Formula, Space group, Case, Functional, Remark, Result
ordered Zr0.25Hf0.75Si, Pmm2, -, rSCAN, doubtful, electronic density of states near the Fermi level (within about 0.2 eV) 0.410 states/eV per atom
CeMg, Pm-3m, +0.8% [001] uniaxial strain, PW91, doubtful, electronic density of states near the Fermi level (within about 0.2 eV) 3.446 states/eV per atom
FeCo2Ni3, C2/m, -, PET-OMat-S (machine-learned potential), without LO-TO splitting, highest Γ-point phonon frequency 272 cm^-1
Ta2TiAl9, Fmmm, -, MACE-MPA-0 (machine-learned potential), -, mean atomic volume 15 Å^3/atom
Ca4ZnO5, I4/m, -, MACE-MPA-0 (machine-learned potential), -, heat of formation -2.7 eV atom⁻¹
AlB5N6, P-6m2, -, PBE+D3(BJ), -, a-axis length 2.643 Å; mass per unit volume 2.241 g/cc; avg. NN distance rNN 1.526 Å
Gd3RhGeSi, Pnma, -, PBE+U, -, a-axis length 11.71 Å; unit-cell parameter b 4.205 Å; c 11.55 Å
GaAlSb2, Pmn21, -, r2SCAN+D4, without LO-TO splitting, highest Γ-point phonon frequency 331 cm^-1